Simulation summary

Task: estimate the r2SCAN meta-GGA result for orthorhombic Li2In [Cmcm].
Answer: formation enthalpy -0.36 eV per atom

Q: What does MS2 give for cubic CsRb2Bi [Fm-3m]?
A: The formation enthalpy is -0.34 eV per atom.

Task: estimate the DFT (PBEsol) result for tetragonal YGaN2 [I-42d].
Answer: formation enthalpy -1.01 eV per atom

Task: estimate the r²SCAN+D4 result for monoclinic K4H2ClBr [P2/m].
Answer: formation enthalpy -1.22 eV per atom

Q: What does DFT (PBEsol) give for cubic CaZrRhAl [F-43m]?
A: The formation enthalpy is -0.40 eV per atom.

Q: What does HSE06 hybrid DFT give for cubic Ti2TaGe [Fm-3m] (remark: doubtful: it includes the strain energy of another functional's geometry)?
A: The formation enthalpy is -0.27 eV per atom.

Q: What does r²SCAN+rVV10 give for tetragonal Zr2NbC3 [I4/mmm]?
A: The formation enthalpy is -0.95 eV per atom.

Q: What does r2SCAN meta-GGA give for orthorhombic AuCuS [Cmcm]?
A: The formation enthalpy is -0.16 eV per atom.

Q: What does HSE06 hybrid DFT give for AgIrS2 [R-3m]?
A: The formation enthalpy is -0.46 eV per atom.

Task: estimate the r²SCAN+D3(BJ) result for tetragonal MgAu2GeS4 [I-4] (remark: doubtful: it includes the strain energy of another functional's geometry).
Answer: formation enthalpy -0.52 eV per atom

Task: estimate the PET-MAD-S 1.6 (machine-learned potential) result for YGaP2 [P-4m2].
Answer: formation enthalpy -0.75 eV per atom

Q: What does RPA@r²SCAN give for tetragonal Ta2W [I4/mmm]?
A: The formation enthalpy is -0.06 eV per atom.

Task: estimate the optB88-vdW result for tetragonal SrYPb4 [I-4m2] (remark: doubtful: it relaxed to a cell whose proportions differ from the given one's by over 8%).
Answer: formation enthalpy -0.20 eV per atom

Task: estimate the GAM result for rhombohedral In2Al5As7 [R3m].
Answer: formation enthalpy 0.11 eV per atom

Task: estimate the DFT (PBEsol) result for cubic V6IrCo [Pm-3].
Answer: formation enthalpy -0.35 eV per atom

Q: What does HSE06 hybrid DFT give for tetragonal TaWRu4Pt2 [I4/mmm]?
A: The formation enthalpy is -0.44 eV per atom.

Task: estimate the rSCAN result for Cd2GeO4 [C2/m] (remark: doubtful: it includes the strain energy of another functional's geometry).
Answer: formation enthalpy -1.43 eV per atom

Q: What does DFT (PBEsol) give for L11 PdPt [R-3m]?
A: The formation enthalpy is -0.04 eV per atom.

Q: What does DFT (PBEsol) give for orthorhombic CaLaPtCu [Amm2]?
A: The formation enthalpy is -0.60 eV per atom.

Task: estimate the MACE-MPA-0 (machine-learned potential) result for rhombohedral NaSc2BiO6 [R3].
Answer: formation enthalpy -2.47 eV per atom

Q: What does r²SCAN+SOC give for monoclinic InGa3Sb2As2 [Pm]?
A: The formation enthalpy is -0.28 eV per atom.

Task: estimate the PET-OMat-S (machine-learned potential) result for ZrW2MoSi8 [Pmmm].
Answer: formation enthalpy -0.36 eV per atom

Task: estimate the DFT (PBEsol) result for baddeleyite-type NbNO.
Answer: formation enthalpy -1.92 eV per atom

Task: estimate the SOGGA result for cubic SnAgGe [F-43m].
Answer: formation enthalpy 0.11 eV per atom